{"compound": "polar orthorhombic (Pca21) HfO2 with Y on 6.25% of the cation sites and compensating vacancies on 1.56% of the O sites", "system": "(001)-oriented film at +2% biaxial strain, single Hf30Y2O63 special quasirandom structure", "method": "r²SCAN+rVV10", "mean Born charge of yttrium [e]": 3.94, "mean Born charge of hafnium [e]": 5.16, "mean Born charge of oxygen [e]": -2.58}